compound, space group, expt., method, result
Cu2InGaSe4, I-42m, -, HSE, computed band gap 0.8 eV
orthorhombic La₃SiTe₂, "Immm, orthorhombic", -, r²SCAN+rVV10, energy of formation -1.6 eV per atom
monoclinic YNiZn₃, "P2₁/m, monoclinic", -, r²SCAN, permittivity at 633 nm (ε1) -11; permittivity at 633 nm (ε2) 14
orthorhombic Ba₃Pt₃Zn, "Cmcm, orthorhombic", -, r²SCAN, plasma frequency 2.60 eV; rms Fermi velocity 3.55 ×10⁵ m/s; resistivity times mean free path 27.7 ×10⁻¹⁶ Ω m²; lowest plasma frequency 1.89 eV; highest plasma frequency 2.99 eV; resistivity times mean free path along best axis 21.3 ×10⁻¹⁶ Ω m²
monoclinic KNa₃Ag₂As₂, "Pm, monoclinic", -, r²SCAN, hole mass (along b) 0.51 m_e; hole mass (at 11° from c) 1.1 m_e; hole mass (at 11° from the normal to the bc plane) 2.0 m_e
tetragonal calcium silicon nitride (CaSiN₂), "I4̄2d, tetragonal", "CaSiN2 (orthorhombic, Pbca): optical gap = 4.16 eV (powder, diffuse reflection spectrum)", r²SCAN + spin-orbit coupling, r2SCAN gap with the coupling 4.50 eV
monoclinic BaGa₂UBr₈, "P2/m, monoclinic", -, r²SCAN+U, effective density of valence states at 300 K 4.8e+19 per cm³; distance to the next valence band of its spin 0.24 eV; distance to the valence top of the other spin 0.07 eV
C20H12ClO2PS, P-1, -, r²SCAN+rVV10, field gradient Vzz (Cl) 22.3 ×10²¹ V/m²; field gradient's asymmetry (Cl) 0.08; quadrupole coupling size (Cl) 44.1 MHz; highest NQR line (Cl) 22.1 MHz
tetragonal MnPd₇P₂, "I4/mmm, tetragonal", -, r²SCAN, permittivity at 633 nm (ε1) -2.0; permittivity at 633 nm (ε2) 21
Ca3(SeO4)(TeO3)2, P21, -, r²SCAN shifted to the HSE06 gap, onset of direct absorption at 1 per μm 5.35 eV; computed onset above band gap 0.13 eV; onset of direct absorption at 10 per μm 5.62 eV; direct absorption at 589 nm 0.00 per μm; efficiency of an ideal solar cell 0.5 μm thick by direct absorption 0.0 %
tetragonal La₅PdGa₄, "P4/mmm, tetragonal", -, r²SCAN, unscreened plasma energy of free electrons 3.14 eV; least unscreened plasma energy over polarisations 1.58 eV; lowest plasmon 11.18 eV; plasmonic quality −ε1/ε2 at 633 nm 0.30; sunlight absorbed by an opaque piece 37 %; daylight through a 10 nm film 21 %
SrCa2Mg2, P21/m, -, r²SCAN, elastic constant (C46) 0.0 GPa
tetragonal MgPtIn₅, "P4/mmm, tetragonal", -, r²SCAN, resistivity times mean free path along worst axis 12.8 ×10⁻¹⁶ Ω m²
Ba3PbBr4F4, P4mm, -, r²SCAN+rVV10, mean Bader charge (Ba) 1.63 e; mean Bader charge (Pb) 1.46 e; mean Bader charge (Br) -0.75 e; mean Bader charge (F) -0.84 e
rhombohedral Mn₃CrO₈, "R3̄m, rhombohedral", -, r²SCAN+U+rVV10, mean Bader basin volume (Mn) 6.8 Å³; mean Bader basin volume (Cr) 6.8 Å³; mean Bader basin volume (O) 12.3 Å³
orthorhombic YScS₂Br₂, "Pmm2, orthorhombic", -, r²SCAN+rVV10, hole mass (along b) 0.52 m_e; hole mass (along a) 0.65 m_e; hole mass (along c) 6.8 m_e